Simulation summary

Within r²SCAN+rVV10, a surface O atom (bonded to 3 Ru, and to Hf of the adsorbate; 0.2 Å above the adsorbate-free surface's top heavy atom) beside reacted HfCp2Me2 (split into C11H13Hf (on O) and CH3 (on Ru)) on Ru(0001) with a quarter monolayer of atomic oxygen adsorbed at hcp hollows in a (2×2) arrangement (adsorbate coverage of 0.99 per nm²) (remark: other products may be lower) is found to have a smallest bond length d(O–Ru) of 2.10 Å, a length of the longest oxygen–ruthenium bond of 2.15 Å and a bond length between surface O and adsorbate Hf of 2.08 Å.